crystal; space group; system; functional; result
Sr4OF6; P42/nmc, #137; at 600 K; r2SCAN meta-GGA; "median free path (heat carriers) 16 nm; median speed (heat carriers) 2.6 km/s; median lifetime (heat carriers) 5.2 ps"
r-boron monosulfide; R-3m, #166; at 300 K; r2SCAN+rVV10; "cubic forces at classical thermal displacements percent of harmonic 11; four phonon percent of heat carrying phonons scattering 2; tunnelling percent of conductivity 0.00"
CdIn2S4; Fd-3m; holes; HSE06+SOC; "Seebeck coefficient at 300 K (doping 1e+18 per cm³) 728 μV/K; Seebeck coefficient at 300 K (doping 1e+19 per cm³) 530 μV/K; Seebeck coefficient at 300 K (doping 1e+20 per cm³) 332 μV/K; Seebeck coefficient at 300 K (doping 1e+21 per cm³) 138 μV/K"
BaCoV2O8; P-3; at 600 K; r2SCAN+U; "cubic forces at classical thermal displacements percent of harmonic 22; four phonon percent of heat carrying phonons scattering 14; tunnelling percent of conductivity 30"